HSE06 run on α-Al2O3 in R-3c, Ge on Al's site next to Zn on Al's site, charge +1, spin 1/2, about C1 symmetry, nucleus: O with 3 Al at 1.86 to 1.96 Å and 1 Zn at 2.08 Å, with the most spin finished: principal component of A(¹⁷O) with the smallest absolute value = 8.12 MHz, ¹⁷O HFC principal value Aii (second largest in magnitude) = 8.21 MHz, oxygen-17 hyperfine interaction tensor eigenvalue farthest from zero = -98.1 MHz, core-polarisation term of the isotropic ¹⁷O HFCC = 29.7 MHz
HSE06 run on m-hafnium oxide, pair made of the Li interstitial and a Ti substitutional on Hf, charge -1, spin 1, about C1 symmetry, nucleus: O with 2 Hf at 2.00 to 2.02 Å and 1 Ti at 2.09 Å, 2.09 Å from the atom with the most spin finished: principal component of A(¹⁷O) with the smallest absolute value = 0.03 MHz, ¹⁷O HFC principal value Aii (second largest in magnitude) = 1.97 MHz, oxygen-17 hyperfine interaction tensor eigenvalue farthest from zero = 2.60 MHz, core-polarisation term of the isotropic ¹⁷O HFCC = -0.19 MHz